missing Si atom close to the Si$_{3}$N$_{4}$/Si(001) heterointerface, 3.8 Å deep on the Si side of interface 1, 4 Si bonds at the site by TASK (remark: one site in one model; the defect moves or rebonds away from this site; includes a wider rearrangement of the stack; its rebonding leaves an atom further out short of a bond; not converged with the cell's size; the same calculation in HSE06 missed its lab check) => -1/-2 CTL with respect to the VBM of Si 0.70 eV
a Si vacancy near the interface of HfO2/SiO2 on Si(110), 4.4 Å into the Si from interface 1, the upper (110) face of Si against SiO2, at a site bonded to 4 Si by r2SCAN meta-GGA (remark: one site in one model; one charge is only metastable; a nearby site is lower; a lower state of another sort isn't counted; the same calculation in HSE06 missed its lab check) => +2/+1 CTL with respect to the VBM of Si -0.32 eV, +1/0 CTL with respect to the VBM of Si -0.09 eV
interstitially incorporated O close to where the SiO$_{2}$ film meets the Si(001) substrate in model 3, within amorphous SiO$_{2}$, 2.4 Å off interface 1, attached to 2 Si in charge state q = 0, to 2 Si in charge state q = -2 by HSE06 hybrid DFT (remark: one site in one model; the defect moves or rebonds away from this site; its depth differs with its charge; this method missed its lab check) => 0/-1 CTL with respect to the VBM of Si 0.47 eV, E$_{CBM}$(Si) − ε(0/-1) 0.65 eV, (0/-1) charge transition level above the VBM of amorphous SiO$_{2}$ 4.27 eV, (0/-1) charge transition level below the CBM of amorphous SiO$_{2}$ 3.20 eV, -1/-2 CTL with respect to the VBM of Si 1.03 eV, E$_{CBM}$(Si) − ε(-1/-2) 0.10 eV
missing Si atom close to the Si$_{2}$N$_{2}$O/Si(001) heterointerface, 3.5 Å from interface 1 on the Si side by r2SCAN meta-GGA (remark: one site in one model; a nearby site is lower; a lower state of another sort isn't counted; a broken-symmetry spin state; the same calculation in HSE06 missed its lab check) => 0/-1 CTL with respect to the VBM of Si 0.53 eV